Simulation summary

TaNbNi in Ima2 by MACE-MPA-0 (machine-learned potential) -> transverse speed of sound in a polycrystal 2.169 km/s, elastic Debye temperature 290.1 K
Sn3GeS6Se2 in P3m1, No. 156 by rVV10 -> shear modulus (Hill average) 18.87 GPa, Young's modulus (Hill average) 48.16 GPa, elastic constant C11 106.5 GPa, elastic constant C12 35.48 GPa, elastic constant C13 15.96 GPa
WNi3 in P6_3/mmc, No. 194 by optPBE-vdW -> energy of formation -0.04 eV/atom
Cd2Pb3S3Se2 in Imm2, No. 44, using the Cd2Hg3S3Se2 cell parameters by r2SCAN -> lowest optical phonon at the zone centre (negative if imaginary) -83.63 cm⁻¹
HfTi2GeC4 in P3m1, No. 156 by PBEsol (remark: without LO-TO splitting) -> top optical phonon 707 cm-1
Sb2S2Se in R-3m, No. 166 by optB86b-vdW -> hole mass (harmonic mean over directions) 0.381 m_e, shear modulus (Hill average) 23.19 GPa, Young's modulus (Hill average) 57.43 GPa, elastic constant C11 91.14 GPa, elastic constant C12 28.84 GPa
HfV3Al2C2 in P3m1, No. 156 by r2SCAN+SOC -> volume 13.0 Å³/atom
α-cristobalite SiO2, biaxial ε∥ = +0.5%, (001) plane by evGW0@PBEsol -> theoretical band gap 8.99 eV; vs observed: unstrained SiO2 (phase not stated): band gap 9.2 eV
CuPtCd4 in P4/mmm by PBEsol -> volume 20.3 Å³/atom
BaScSiF in P4/nmm, -1.5% biaxial strain in the (100) plane by PBEsol -> lowest optical phonon at the zone centre (negative if imaginary) 67.43 cm⁻¹
Au4GeBi2S in I4/mmm, No. 139 by SevenNet-l3i5 (machine-learned potential) -> lowest optical phonon at the zone centre (negative if imaginary) -180.3 cm⁻¹
Mg3Zr4Al in P4/mmm, No. 123 by optB86b-vdW -> volume 20.8 Å³/atom